formula, space group, system, functional, remark, result, lab value
tetragonal ZnCuMg2O4, "P4/mmm, #123", in the Mg2CdZnO4 lattice, HSE03, -, computed Eg 0.00 eV, -
trigonal Be2MgP2, "P-3m1, #164", -, HSE06@PBE, -, computed minimum direct band gap 3.546 eV, -
rhombohedral ordered Ga0.5Al1.5O3, "R3, #146", under biaxial strain of -0.75% in the (11-20) plane, PBEsol, doubtful, mh* (harmonic average over directions) 1.732 m_e, -
R8 Si, -, -, spline MEAM (force field), doubtful: this method may have relaxed the cell to another structure than the given one, polycrystalline transverse sound velocity 6.279 km s⁻¹; θD from the mean sound velocity 809.8 K, "Si (cubic, Fd-3m): transverse speed of sound = 5.344 km/s (0 K); Si (diamond, Fd-3m): Debye temperature = 640 K (300 K)"
orthorhombic Sn2Cu3Ag3, "Pmm2, #25", -, PBE+D3, -, DOS within ~0.2 eV of EF 0.268 states/eV per atom, -
trigonal Pd3Pt2Ge2Si3, "P3m1, #156", -, PET-OMat-S (machine-learned potential), -, volume 17.2 Å^3/atom, -
white tin (Sn), -, -, LAK, -, ρλ perpendicular to the c-axis 8.611 10⁻¹⁶ Ω m²; product of resistivity and electron mean free path along the c direction 10.39 10⁻¹⁶ Ω m², -
cubic Pd3Mn, "Pm-3m, #221", -, LDA, -, net magnetization 1.05 μ_B/atom, -